Crystal & Space group & Case & Method & Ionization energy [eV] \\
\hline
In2AlP2As & Cm & (010) surface, 6.2 Å film & PBE0@PBE & 6.06 \\
w-BN & P63mc & (10-10) surface, 6.6 Å film & DFT (PBE) & 5.76 \\